Computed values

Ta2Ge (I4/mcm, #140); r²SCAN; plasma frequency: 3.73 eV; rms Fermi velocity: 3.90 ×10⁵ m/s; resistivity times mean free path: 14.8 ×10⁻¹⁶ Ω m²; lowest plasma frequency: 3.35 eV; highest plasma frequency: 4.39 eV; resistivity times mean free path along best axis: 10.5 ×10⁻¹⁶ Ω m²
CsPb2F7 (Cmmm, #65); r²SCAN; plasma frequency: 2.43 eV; rms Fermi velocity: 4.27 ×10⁵ m/s; resistivity times mean free path: 37.4 ×10⁻¹⁶ Ω m²; lowest plasma frequency: 1.60 eV; highest plasma frequency: 3.33 eV; resistivity times mean free path along best axis: 21.8 ×10⁻¹⁶ Ω m²
Mg2CuZn (P4/mmm, #123); r²SCAN; plasma frequency: 7.97 eV; rms Fermi velocity: 12.1 ×10⁵ m/s; resistivity times mean free path: 9.81 ×10⁻¹⁶ Ω m²; lowest plasma frequency: 7.92 eV; highest plasma frequency: 8.08 eV; resistivity times mean free path along best axis: 9.80 ×10⁻¹⁶ Ω m²
YNiIn5 (P4/mmm); r²SCAN; plasma frequency: 5.19 eV; rms Fermi velocity: 7.45 ×10⁵ m/s; resistivity times mean free path: 14.6 ×10⁻¹⁶ Ω m²; lowest plasma frequency: 4.05 eV; highest plasma frequency: 5.67 eV; resistivity times mean free path along best axis: 12.5 ×10⁻¹⁶ Ω m²
Ca2Zn3 (Immm); r²SCAN; plasma frequency: 4.88 eV; rms Fermi velocity: 6.20 ×10⁵ m/s; resistivity times mean free path: 13.8 ×10⁻¹⁶ Ω m²; lowest plasma frequency: 4.11 eV; highest plasma frequency: 5.60 eV; resistivity times mean free path along best axis: 10.9 ×10⁻¹⁶ Ω m²
Ni6Ge2Si (P-62m); r²SCAN; plasma frequency: 3.52 eV; rms Fermi velocity: 4.62 ×10⁵ m/s; resistivity times mean free path: 18.7 ×10⁻¹⁶ Ω m²; lowest plasma frequency: 3.27 eV; highest plasma frequency: 3.97 eV; resistivity times mean free path along best axis: 14.2 ×10⁻¹⁶ Ω m²
Ti5RuIr4 (P4/mmm, #123); r²SCAN; plasma frequency: 5.25 eV; rms Fermi velocity: 4.15 ×10⁵ m/s; resistivity times mean free path: 7.81 ×10⁻¹⁶ Ω m²; lowest plasma frequency: 3.63 eV; highest plasma frequency: 5.90 eV; resistivity times mean free path along best axis: 6.23 ×10⁻¹⁶ Ω m²
Ba6Ag16N (Im-3m, #229); r²SCAN; plasma frequency: 3.21 eV; rms Fermi velocity: 6.35 ×10⁵ m/s; resistivity times mean free path: 31.4 ×10⁻¹⁶ Ω m²